When the encounter complex of MoI4 and SiH4 en route to the oxidative-addition product MoH(SiH3)I4 in the gas phase (on the triplet surface) is calculated with PW6B95-D3(BJ)//ωB97X-D3(BJ) (remark: not checked against measurements), the enthalpy at 298 K with respect to the infinitely separated reactants is -8.9 kJ mol⁻¹.